First-principles data

At the DFT-r2SCAN level, YAl4N5 (C2/m, #12) shows a theoretical largest eigenvalue gap in the neighborhood of the Fermi level of 2.293 eV and a theoretical HOMO-LUMO energy gap ΔEHL of 2.293 eV.